Simulation summary

[RPBE] InAlPAs (R3m), (11-20) surface, 4.1 Å film: E_vac − E_VBM = 5.46 eV
[LDA] WMoSe₄ (C2/m, no. 12), neutral selenium self-interstitial, 24-atom cell, μ_i = μ_i(pure element) (remark: doubtful: it includes the strain energy of another functional's geometry): defect formation enthalpy ΔH_f = 2.28 eV